Calculated properties

Formula, Space group, Method, Result
Cu2F3, P-1, r2SCAN+U, mean atoms-in-molecules (AIM) charge on Cu 1.11 e; mean atoms-in-molecules (AIM) charge on F -0.74 e
Zr3Ag5, P4/mmm, DFT (r2SCAN), mean atoms-in-molecules (AIM) charge on Zr 0.45 e; mean atoms-in-molecules (AIM) charge on Ag -0.27 e
RhGa, P2_13, DFT (r2SCAN), mean atoms-in-molecules (AIM) charge on Rh -0.59 e; mean atoms-in-molecules (AIM) charge on Ga 0.59 e
Ni2IrZn8, Cmmm, DFT (r2SCAN), mean atoms-in-molecules (AIM) charge on Ni -0.42 e; mean atoms-in-molecules (AIM) charge on Ir -1.22 e; mean atoms-in-molecules (AIM) charge on Zn 0.26 e
Y4C, P-3m1, DFT (r2SCAN), mean atoms-in-molecules (AIM) charge on Y 0.66 e; mean atoms-in-molecules (AIM) charge on C -2.37 e
FeNiPd, I4mm, DFT (r2SCAN), mean atoms-in-molecules (AIM) charge on Fe 0.51 e; mean atoms-in-molecules (AIM) charge on Ni -0.10 e; mean atoms-in-molecules (AIM) charge on Pd -0.40 e
Ba2CaCu2ZnO6, P4/mmm, r2SCAN+U, mean atoms-in-molecules (AIM) charge on Ba 1.55 e; mean atoms-in-molecules (AIM) charge on Ca 1.58 e; mean atoms-in-molecules (AIM) charge on Cu 1.05 e; mean atoms-in-molecules (AIM) charge on Zn 0.94 e; mean atoms-in-molecules (AIM) charge on O -1.29 e
TiNbNi, Ima2, DFT (r2SCAN), mean atoms-in-molecules (AIM) charge on Ti 1.12 e; mean atoms-in-molecules (AIM) charge on Nb 0.18 e; mean atoms-in-molecules (AIM) charge on Ni -1.31 e
tungsten diarsenide, C2/m, DFT (r2SCAN), mean atoms-in-molecules (AIM) charge on W 0.84 e; mean atoms-in-molecules (AIM) charge on As -0.42 e
Nb2Ni9Cu, P4/mmm, DFT (r2SCAN), mean atoms-in-molecules (AIM) charge on Nb 1.28 e; mean atoms-in-molecules (AIM) charge on Ni -0.29 e; mean atoms-in-molecules (AIM) charge on Cu 0.02 e
spinel Sn3N4, Fd-3m, DFT (r2SCAN), mean atoms-in-molecules (AIM) charge on Sn 2.16 e; mean atoms-in-molecules (AIM) charge on N -1.62 e
LaNiAuSi2, I-4m2, DFT (r2SCAN), mean atoms-in-molecules (AIM) charge on La 1.56 e; mean atoms-in-molecules (AIM) charge on Ni -0.26 e; mean atoms-in-molecules (AIM) charge on Au -1.17 e; mean atoms-in-molecules (AIM) charge on Si -0.06 e
Au12Zn6In, R-3, DFT (r2SCAN), mean atoms-in-molecules (AIM) charge on Au -0.38 e; mean atoms-in-molecules (AIM) charge on Zn 0.61 e; mean atoms-in-molecules (AIM) charge on In 0.91 e
Ca3Mg4Pt4, Immm, DFT (r2SCAN), mean atoms-in-molecules (AIM) charge on Ca 1.39 e; mean atoms-in-molecules (AIM) charge on Mg 1.49 e; mean atoms-in-molecules (AIM) charge on Pt -2.53 e
SrPdBr4, I-4m2, r2SCAN+rVV10, mean atoms-in-molecules (AIM) charge on Sr 1.62 e; mean atoms-in-molecules (AIM) charge on Pd 0.44 e; mean atoms-in-molecules (AIM) charge on Br -0.51 e
SrCuInS3, P21/m, DFT (r2SCAN), mean atoms-in-molecules (AIM) charge on Sr 1.54 e; mean atoms-in-molecules (AIM) charge on Cu 0.39 e; mean atoms-in-molecules (AIM) charge on In 1.45 e; mean atoms-in-molecules (AIM) charge on S -1.13 e